First-principles data

Calculations on SrCu2ZnO4 (I4mm) with HSE06 hybrid DFT yield a calculated band gap of 2.15 eV.
With r2SCAN+rVV10, we obtain for HgBrCl (Pnma) a K of 16 GPa, a shear elastic modulus of 5 GPa and an elastic modulus (E) of 13 GPa.